CaEuPBr (space group R3m) / r²SCAN+rVV10 / total magnetic moment per atom 1.8 μB/atom
V₃Mo₂Mn (space group Cmmm) / r2SCAN meta-GGA / total magnetic moment per atom 0.0 μB/atom
CsLiPuBr₅ (space group C2/c) / r²SCAN+rVV10 / total magnetic moment per atom 0.6 μB/atom
Ce₂AgO₂S₂ (space group P-3m1) / r2SCAN meta-GGA / total magnetic moment per atom 0.1 μB/atom
Mn₆Co₅Ir (space group Immm) / r2SCAN meta-GGA / total magnetic moment per atom 2.0 μB/atom
La₂TiVS₆ (space group P2₁/c) / r2SCAN meta-GGA / total magnetic moment per atom 0.0 μB/atom
ThCr2Si2-type CeIr₂Si₂ / r2SCAN meta-GGA / total magnetic moment per atom 0.0 μB/atom
LaZr₂Ni₉ (space group R-3m) / r2SCAN meta-GGA / total magnetic moment per atom 0.0 μB/atom
AmI3 (space group R-3) / r²SCAN+rVV10 / total magnetic moment per atom 1.5 μB/atom
LiTiSi₂O₆ clinopyroxene (space group C2/c) / r²SCAN+U / total magnetic moment per atom 0.1 μB/atom
quadruple perovskite BiCu₃Mn₄O₁₂ / r²SCAN+U / total magnetic moment per atom 0.5 μB/atom
Na₂Pu₂TiSe₆ (space group C2/m) / r²SCAN+rVV10 / total magnetic moment per atom 0.9 μB/atom